First-principles data

With DFT-r2SCAN, we obtain for Nb4Zn5 [I4/mmm, no. 139] a mean net atomic charge of Nb from Bader analysis of 0.45 e and a mean net atomic charge of Zn from Bader analysis of -0.36 e.